DFT results

ordered In0.2Ga0.8P(11-20) (R3m), 5.9 Å film; LAK; ionization energy 5.69 eV
RuNiGe4 (R-3m), Va_Ni^{0}, 24-atom cell; PBEsol; D(E) averaged from about 0.4 eV below to about 0.4 eV above EF 0.442 states/eV per atom
ferroelectric LiTaO3 (R3c), (11-20) surface, 10.4 Å film; PBE; ionization energy 6.65 eV
MgSn2O3(010) (P2_1/m), 6.0 Å film; LAK; ionization energy 4.76 eV
SnGe3Se3Te (Pm), neutral Sn vacancy, 32-atom cell, from the pure elements; rVV10; defect formation enthalpy ΔHf 1.52 eV
Hf3GeO8 (P-43m), neutral Hf vacancy, 24-atom cell; PBE; net spin magnetic moment per cell 4 μB; highest spin moment of any atom 0.483 μB
4H-SnS2, 2D sheet, 1 layer; PBE+D3(BJ); CBM depth below vacuum 5.20 eV [measured: SnS2 (P-3m1): electron affinity 4.16 eV (single crystal, 300 K, slight surface contamination, possible band bending, XPS and IPES)]
ZrO2 (Pca21), (100) surface, 10.6 Å film; PBEsol (remark: doubtful: it includes the strain energy of another functional's geometry); surface energy σ 1.46 J/m2 [measured: ZrO2 (amorphous): mean surface energy 0.5 J/m² (surface in air, drop solution calorimetry)]